DFT results

wurtzite CdSe in P63mc, O on Se's site, with the pure elements as reservoirs
functional: HSE06 hybrid DFT
remark: not checked against measurements
ΔHf (EF = E_VBM + Eg/2): -0.08 eV
ground-state defect charge for EF − EV = Eg/2: 0.00 e
formation energy in the 0 charge state with the Fermi level at the valence band maximum: -0.08 eV

orthorhombic ZrO₂ in No. 29, Pd-on-Zr substitution (Pd_Zr), each chemical potential set to the energy per atom of the pure element
functional: r2SCAN with HSE06 band edges
remark: not checked against measurements
ΔHf (EF = E_VBM + Eg/2): 10.34 eV
ground-state defect charge for EF − EV = Eg/2: -1 e

cristobalite-like GeSe₂ in No. 122, F-on-Se substitution (F_Se), each chemical potential set to the energy per atom of the pure element
functional: r2SCAN+rVV10 with HSE06 band edges + a polaron self-interaction correction
remark: not checked against measurements
ΔHf (EF = E_VBM + Eg/2): -1.75 eV
ground-state defect charge for EF − EV = Eg/2: 0.00 e

rhombohedral AlF₃, Ru-on-Al substitution (Ru_Al), each chemical potential set to the energy per atom of the pure element
functional: r2SCAN with HSE06 band edges
remark: not checked against measurements
ΔHf (EF = E_VBM + Eg/2): 8.68 eV
ground-state defect charge for EF − EV = Eg/2: 0.00 e

h-BN in P63/mmc, Si on B's site, with the pure elements as reservoirs
functional: HSE06 hybrid DFT
remark: not checked against measurements
ΔHf (EF = E_VBM + Eg/2): 2.91 eV
ground-state defect charge for EF − EV = Eg/2: 1 e
formation energy in the +1 charge state with the Fermi level at the valence band maximum: 0.15 eV
formation energy in the 0 charge state with the Fermi level at the valence band maximum: 3.82 eV
formation energy in the -1 charge state with the Fermi level at the valence band maximum: 7.50 eV

diamond (C), S substitutional (S_C), each chemical potential set to the energy per atom of the pure element
functional: rev-vdW-DF2 with HSE06 band edges
remark: not checked against measurements
ΔHf (EF = E_VBM + Eg/2): 9.96 eV
ground-state defect charge for EF − EV = Eg/2: 1 e

α-Si₃N₄ in No. 159, S-on-N substitution (S_N), Wyckoff position 6c, 3-fold coordinated by Si, mean distance 1.73 Å, elemental reservoirs
functional: r2SCAN with HSE06 band edges
remark: not converged with the cell's size; not checked against measurements
ΔHf (EF = E_VBM + Eg/2): 4.15 eV
ground-state defect charge for EF − EV = Eg/2: 1 e

rutile SnO₂, Al at an interstitial site (Alᵢ), each chemical potential set to the energy per atom of the pure element
functional: HSE06 hybrid DFT
remark: a lower state may be missing; not checked against measurements
ΔHf (EF = E_VBM + Eg/2): -5.09 eV
ground-state defect charge for EF − EV = Eg/2: 3 e
formation energy in the +3 charge state with the Fermi level at the valence band maximum: -9.38 eV

cubic Dy₂O₃, Mg-on-Dy substitution (Mg_Dy), substitutional 8a site bonded to 6 O, mean bond length at the site 2.28 Å, atoms exchanged with the pure elemental phases
functional: rev-vdW-DF2 with HSE06 band edges
remark: the guest's 4f shell is frozen; not checked against measurements
ΔHf (EF = E_VBM + Eg/2): 3.35 eV
ground-state defect charge for EF − EV = Eg/2: -1 e

zinc-blende GeSi, Au-on-Ge substitution (Au_Ge), each chemical potential set to the energy per atom of the pure element
functional: r2SCAN with HSE06 band edges
remark: not checked against measurements
ΔHf (EF = E_VBM + Eg/2): 1.45 eV
ground-state defect charge for EF − EV = Eg/2: 0.00 e

monoclinic HfO₂, Mo-on-Hf substitution (Mo_Hf), each chemical potential set to the energy per atom of the pure element
functional: r2SCAN with HSE06 band edges
remark: not checked against measurements
ΔHf (EF = E_VBM + Eg/2): 5.81 eV
ground-state defect charge for EF − EV = Eg/2: 0.00 e

cubic InAs in No. 216, Ga-on-In substitution (Ga_In), each chemical potential set to the energy per atom of the pure element
functional: r2SCAN+rVV10 with HSE06 band edges
remark: not checked against measurements
ΔHf (EF = E_VBM + Eg/2): -0.02 eV
ground-state defect charge for EF − EV = Eg/2: 0.00 e

monoclinic InAl₇N₈ in No. 8, W-on-Al substitution (W_Al), chemically ordered alloy, 4b position with a first shell of 4 N at a mean radius of 1.90 Å, each μ fixed at its elemental-phase value
functional: rev-vdW-DF2 with HSE06 band edges
remark: not checked against measurements
ΔHf (EF = E_VBM + Eg/2): 4.69 eV
ground-state defect charge for EF − EV = Eg/2: 2 e

B-Ta₂O₅, Mo-on-Ta substitution (Mo_Ta), each chemical potential set to the energy per atom of the pure element
functional: r2SCAN with HSE06 band edges
remark: not checked against measurements
ΔHf (EF = E_VBM + Eg/2): 3.27 eV
ground-state defect charge for EF − EV = Eg/2: 1 e

diamond cubic Si in No. 227, Pd substitutional (Pd_Si), each chemical potential set to the energy per atom of the pure element
functional: HSE06 hybrid DFT
remark: a hybrid suits this metal reservoir poorly; not checked against measurements
ΔHf (EF = E_VBM + Eg/2): 1.21 eV
ground-state defect charge for EF − EV = Eg/2: 0.00 e
formation energy in the 0 charge state with the Fermi level at the valence band maximum: 1.21 eV
formation energy in the -1 charge state with the Fermi level at the valence band maximum: 2.09 eV

anatase (TiO₂), K at an interstitial site (Kᵢ), each chemical potential set to the energy per atom of the pure element
functional: r2SCAN with HSE06 band edges
remark: a lower state may be missing; not checked against measurements
ΔHf (EF = E_VBM + Eg/2): 1.25 eV
ground-state defect charge for EF − EV = Eg/2: 1 e

rutile GeO₂, Ti-on-Ge substitution (Ti_Ge), each chemical potential set to the energy per atom of the pure element
functional: HSE06 hybrid DFT
remark: a hybrid suits this metal reservoir poorly; not checked against measurements
ΔHf (EF = E_VBM + Eg/2): -4.17 eV
ground-state defect charge for EF − EV = Eg/2: 0.00 e
formation energy in the 0 charge state with the Fermi level at the valence band maximum: -4.17 eV
formation energy in the -1 charge state with the Fermi level at the valence band maximum: -0.59 eV

YAl3N4 in Cm, P on Al's site, an ordered alloy, on the 2a site with 4 N neighbours at a mean 1.96 Å, with the pure elements as reservoirs
functional: r2SCAN with HSE06 band edges
remark: not checked against measurements
ΔHf (EF = E_VBM + Eg/2): 1.98 eV
ground-state defect charge for EF − EV = Eg/2: 2 e

wurtzite CdS in No. 186, Ru at an interstitial site (Ruᵢ), each chemical potential set to the energy per atom of the pure element
functional: HSE06 hybrid DFT
remark: a lower state may be missing; a hybrid suits this metal reservoir poorly; not checked against measurements
ΔHf (EF = E_VBM + Eg/2): 2.55 eV
ground-state defect charge for EF − EV = Eg/2: 2 e
formation energy in the +3 charge state with the Fermi level at the valence band maximum: 0.27 eV
formation energy in the +2 charge state with the Fermi level at the valence band maximum: 0.33 eV
formation energy in the +1 charge state with the Fermi level at the valence band maximum: 1.56 eV
formation energy in the 0 charge state with the Fermi level at the valence band maximum: 3.49 eV

B-Nb₂O₅ in No. 15, Mg at an interstitial site (Mgᵢ), each chemical potential set to the energy per atom of the pure element
functional: rev-vdW-DF2 with HSE06 band edges
remark: a lower state may be missing; not checked against measurements
ΔHf (EF = E_VBM + Eg/2): -4.94 eV
ground-state defect charge for EF − EV = Eg/2: 2 e

3C-GaP, Fe-on-Ga substitution (Fe_Ga), each chemical potential set to the energy per atom of the pure element
functional: HSE06 hybrid DFT
remark: a hybrid suits this metal reservoir poorly; not checked against measurements
ΔHf (EF = E_VBM + Eg/2): 0.86 eV
ground-state defect charge for EF − EV = Eg/2: -1 e
formation energy in the 0 charge state with the Fermi level at the valence band maximum: 1.31 eV
formation energy in the -1 charge state with the Fermi level at the valence band maximum: 1.99 eV
formation energy in the -2 charge state with the Fermi level at the valence band maximum: 4.24 eV

α-SnO, Fe at an interstitial site (Feᵢ), each chemical potential set to the energy per atom of the pure element
functional: r2SCAN+rVV10 with HSE06 band edges
remark: an unsure finite-size correction; a lower state may be missing; not checked against measurements
ΔHf (EF = E_VBM + Eg/2): 2.79 eV
ground-state defect charge for EF − EV = Eg/2: 1 e

β-Ga₂O₃, H at an interstitial site (Hᵢ), each chemical potential set to the energy per atom of the pure element
functional: rev-vdW-DF2 with HSE06 band edges
remark: a lower state may be missing; not checked against measurements
ΔHf (EF = E_VBM + Eg/2): -0.81 eV
ground-state defect charge for EF − EV = Eg/2: 1 e

2H-WSe2 in P63/mmc, Nb on W's site, with the pure elements as reservoirs
functional: HSE06 hybrid DFT
remark: a hybrid suits this metal reservoir poorly; not checked against measurements
ΔHf (EF = E_VBM + Eg/2): -1.64 eV
ground-state defect charge for EF − EV = Eg/2: -1 e
formation energy in the 0 charge state with the Fermi level at the valence band maximum: -1.04 eV
formation energy in the -1 charge state with the Fermi level at the valence band maximum: -0.89 eV

cubic In₃AlAs₄ in No. 215, Ga-on-Al substitution (Ga_Al), ordered compound, μi set to the pure elements
functional: rev-vdW-DF2 with HSE06 band edges
remark: not checked against measurements
ΔHf (EF = E_VBM + Eg/2): 0.40 eV
ground-state defect charge for EF − EV = Eg/2: 0.00 e

3C-SiC, Cu-on-Si substitution (Cu_Si), each chemical potential set to the energy per atom of the pure element
functional: r2SCAN with HSE06 band edges
remark: not checked against measurements
ΔHf (EF = E_VBM + Eg/2): 5.21 eV
ground-state defect charge for EF − EV = Eg/2: 0.00 e

triclinic HfZrO₄ in No. 2, In-on-Zr substitution (In_Zr), ordered compound, μi set to the pure elements
functional: HSE06 hybrid DFT
remark: a hybrid suits this metal reservoir poorly; not checked against measurements
ΔHf (EF = E_VBM + Eg/2): 6.57 eV
ground-state defect charge for EF − EV = Eg/2: -1 e
formation energy in the +2 charge state with the Fermi level at the valence band maximum: 6.86 eV
formation energy in the +1 charge state with the Fermi level at the valence band maximum: 7.45 eV
formation energy in the -1 charge state with the Fermi level at the valence band maximum: 9.29 eV

LiNbO3-type LiTaO₃, Ge-on-Ta substitution (Ge_Ta), each chemical potential set to the energy per atom of the pure element
functional: HSE06 hybrid DFT
remark: a hybrid suits this metal reservoir poorly; not checked against measurements
ΔHf (EF = E_VBM + Eg/2): 5.78 eV
ground-state defect charge for EF − EV = Eg/2: -1 e
formation energy in the -1 charge state with the Fermi level at the valence band maximum: 8.52 eV

monoclinic As₂Se₃ in No. 12, Ge-on-As substitution (Ge_As), at the 4i position with 6 Se nearest neighbours, average bond length 2.68 Å, with elemental reservoirs
functional: r2SCAN+rVV10 with HSE06 band edges
remark: not checked against measurements
ΔHf (EF = E_VBM + Eg/2): 0.01 eV
ground-state defect charge for EF − EV = Eg/2: -1 e

cubic Sc₂O₃, B-on-Sc substitution (B_Sc), substituting at Wyckoff site 24d with 6 O around it at a mean 2.12 Å, best-case growth environment for doping, B and Sc chemical potentials -0.15 and -3.1 eV versus their elemental reservoirs
functional: r2SCAN with HSE06 band edges
remark: not checked against measurements
ΔHf (EF = E_VBM + Eg/2): 2.25 eV

orthorhombic Si₂ON₂ in No. 36, Se-on-N substitution (Se_N), each chemical potential set to the energy per atom of the pure element
functional: r2SCAN with HSE06 band edges
remark: not converged with the cell's size; not checked against measurements
ΔHf (EF = E_VBM + Eg/2): 4.98 eV
ground-state defect charge for EF − EV = Eg/2: 1 e

rhombohedral Sb2Te3 in R-3m, Ge on Sb's site, with the pure elements as reservoirs
functional: rev-vdW-DF2 with HSE06 band edges
remark: an unsure finite-size correction; not checked against measurements
ΔHf (EF = E_VBM + Eg/2): -0.18 eV
ground-state defect charge for EF − EV = Eg/2: -1 e